Computed values

compound; symmetry; system; method; result
SrLa4Au5; #123; -; r²SCAN; "shear modulus 21.3 GPa; Young's modulus 57.4 GPa; Poisson ratio 0.35; density 9.97 g/cm³; hydrostatic bulk modulus 63.5 GPa; universal anisotropy index 0.04"
KCdPdF6; #74; -; r²SCAN; "energy above hull 53 meV/atom; cohesive energy 3.44 eV/atom; density 4.46 g/cm³"
Sr2Ga3Si2; C2/m; -; r²SCAN; "permittivity at 633 nm (ε1) 4.6; permittivity at 633 nm (ε2) 19"
Mn4AsP3; #25; -; r²SCAN; "electrons per atom (filled shells, Mn 3d) 5.6; band centre from the Fermi level (filled shells, Mn 3d) -3.28 eV; electrons per atom (filled shells, As 4s) 1.7; band centre from the Fermi level (filled shells, As 4s) -11.86 eV; electrons per atom (filled shells, As 4p) 3.8; band centre from the Fermi level (filled shells, As 4p) -4.10 eV"
AmCm(PO4)2; #119; -; r²SCAN; "net moment 1 μB per formula unit; magnetisation 0.075 T"
Ca2Ni4Ge3; #64; -; r²SCAN; resistivity times mean free path along worst axis 17.0 ×10⁻¹⁶ Ω m²
PdAgGa3; #12; -; r²SCAN; "nearest neighbours (Pd–Ga) 2.60 Å; nearest neighbours (Ag–Ga) 2.71 Å"
Co3RuSb8; P2/m; -; r²SCAN; "permittivity at 633 nm (ε1) 26; permittivity at 633 nm (ε2) 18"
Sc2SbTe; R-3m; -; r2SCAN+rVV10; computed band gap 0.00 eV
Mg2Mn3ScS8; #12; -; r²SCAN; states at the Fermi level 0.19 per eV per atom
Mg2Ir5AlSi2; #127; Ir-193 Moessbauer spectrometry; r²SCAN; mean isomer shift against Ir metal -0.43 mm/s
LaNiRhIn; #51; -; r²SCAN; states at the Fermi level 0.67 per eV per atom